Simulation summary

Pb3SnO5 (P21), (100) surface by r2SCAN+rVV10 -> surface energy γ 0.53 J/m^2
monoclinic TeTi₅ (C2/m), (001)-oriented surface by DFT (r2SCAN) -> surface energy γ 1.12 J/m^2
V2MoRe (Fm-3m), (210) surface by DFT (r2SCAN) -> surface energy γ 3.56 J/m^2
cubic AuPd₇ (Fm-3m), (100)-oriented surface by DFT (r2SCAN) -> surface energy γ 1.68 J/m^2
tetragonal BrOTb (P4/nmm), (001)-oriented surface by DFT (r2SCAN) -> surface energy γ 0.04 J/m^2
monoclinic SnC₆P₂H₁₈Cl₄ (P2₁/c), (011)-oriented surface by r2SCAN+rVV10 -> surface energy γ 0.14 J/m^2
monoclinic HfTe₃ (hafnium tritelluride) (P2₁/m), (102)-oriented surface by vdW-DF-cx (remark: perhaps lowered by a distortion) -> surface energy γ 0.36 J/m^2
hexagonal PdTl (P6₃/mmc), (21-30)-oriented surface by DFT (r2SCAN) -> surface energy γ 0.70 J/m^2
rhombohedral CdHgSeTe (R3m), (01-18)-oriented surface by r2SCAN+rVV10 -> surface energy γ 0.32 J/m^2
anti-NiAs-type rhodium monoboride, (10-12)-oriented surface by DFT (r2SCAN) -> surface energy γ 1.97 J/m^2
Sb4Te3Se3 (R3m), (11-20) surface by r2SCAN+rVV10 -> surface energy γ 0.49 J/m^2
monoclinic Cu₂HgS₂Se₂Sn (C2), (100)-oriented surface by r2SCAN+rVV10 -> surface energy γ 0.44 J/m^2
orthorhombic Ag₂CdGeS₄ (Pmn2₁), (010)-oriented surface by r2SCAN+rVV10 -> surface energy γ 0.33 J/m^2
orthorhombic AlCo₆Fe₅ (Immm), (001)-oriented surface by DFT (r2SCAN) -> surface energy γ 2.56 J/m^2
Ba16Ag8Sc7GaO32 (I4/mmm), (100) surface by DFT (r2SCAN) (remark: may be polar) -> surface energy γ 1.02 J/m^2
monoclinic Bi₃S₆Sb (P2₁/m), (301)-oriented surface by DFT (r2SCAN) -> surface energy γ 0.22 J/m^2
Ho5Rh2O12 (C2/m), (11-2) surface by DFT (r2SCAN) -> surface energy γ 1.08 J/m^2
monoclinic Cu₂InTe₃ (Cc), (010)-oriented surface by r2SCAN+rVV10 -> surface energy γ 0.54 J/m^2
La2ZnSnO6 (P21/c), (011) surface by DFT (r2SCAN) -> surface energy γ 1.20 J/m^2
monoclinic AuHgK₂ (P2₁/m), (111)-oriented surface by DFT (r2SCAN) -> surface energy γ 0.26 J/m^2
orthorhombic HfTe₅ (hafnium pentatelluride) (Cmcm), (010)-oriented surface by r2SCAN+rVV10 -> surface energy γ 0.14 J/m^2
SrLaNiRuO6 (Pc), (11-3) surface by DFT (r2SCAN) -> surface energy γ 1.39 J/m^2
rhombohedral Nd₄O₁₄TiZr₃ (R-3m), (21-31)-oriented surface by DFT (r2SCAN) -> surface energy γ 1.24 J/m^2
Sr8Hf7TiN16 (C2/m), (100) surface by DFT (r2SCAN) -> surface energy γ 0.76 J/m^2